RPBE gives an O vacancy near the interface of orthorhombic HfO₂(100) on amorphous SiO₂ (5.0 Å into the amorphous SiO2 from interface 1, total charge 0, reaction: Si-Si + H2O → Si-OH + H-Si) (remark: one path at one site in one model; may include a change elsewhere in the stack; not checked against measurements) an energy of the transition state relative to the neutral site alone and H2O in the gas of 1.37 eV. HISS predicts that a regular Si-O bond near the interface of nitrided SiO2 on Si(001) (0.9 Å into the amorphous SiO2 from interface 1, total charge 0, reaction: among the atoms of Si-O + H2O, a step that breaks O-H and forms Si-O and O-H) (remark: one path at one site in one model; a more direct path may be much lower; a higher saddle may be missing; not checked against measurements) has an energy of the transition state relative to the neutral site alone and H2O in the gas of 2.13 eV. DFT (r2SCAN) gives a regular Si-O bond near the interface of HfO2/nitrided SiO2 on Si(001) (1.4 Å into the amorphous SiO2 from interface 2, the first interface of SiO2 with HfO2, total charge 0, reaction: Si-O + H2O → Si-OH + H-O) (remark: one path at one site in one model; not checked against measurements) an energy of the transition state relative to the neutral site alone and H2O in the gas of 0.79 eV and an energy of the final state relative to the neutral site alone and H2O in the gas of 0.38 eV.